{"formula": "ordered Mg0.4Cd0.6Te", "sg": "I-4m2, tetragonal", "xc": "PET-MAD-S 1.6 (machine-learned potential)", "volume [Å³ per atom]": 34.6}
{"formula": "MgNbRuAl", "sg": "F-43m, cubic", "case": "neutral aluminum-on-niobium antisite (Al_Nb), 32-atom supercell", "xc": "TASK", "remark": "doubtful: the moment doesn't fit the electron count, so bands are partly filled on this k-mesh", "net spin moment of the cell [μB]": 0.651, "largest spin moment on one atom [μB]": 0.041}
{"formula": "Sc6Se5", "sg": "C2/m", "case": "(110) surface, 10.8 Å film", "xc": "r2SCAN meta-GGA", "density of states within about 0.2 eV of the Fermi level [states/eV per atom]": 0.693}
{"formula": "(311) alpha′-Ag3In surface", "case": "t_film = 3.7 Å", "xc": "PET-OMat-S (machine-learned potential)", "surface energy [J/m²]": 0.71}
{"formula": "Mg3Y2", "sg": "P4/mmm, tetragonal", "case": "neutral magnesium vacancy (V_Mg) (site 3 of 4), 40-atom cell, Y-rich growth conditions", "xc": "HSE06 hybrid DFT", "remark": "doubtful: it includes the strain energy of another functional's geometry", "formation energy [eV]": 1.08}
{"formula": "Li4Sr2AsPH2", "sg": "Amm2, orthorhombic", "xc": "TM", "formation energy [eV per atom]": -0.81}
{"formula": "(11-20) ordered BeHg0.5Zn0.5Te2 surface", "sg": "P3m1, trigonal", "case": "t_film = 8.3 Å", "xc": "r2SCAN meta-GGA", "surface energy [J/m²]": 0.16}
{"formula": "Si2Te3 (silicon sesquitelluride)", "sg": "P-31m, trigonal", "case": "nanosheet, 2 layers thick", "xc": "rVV10", "cleavage energy [J/m²]": 0.42}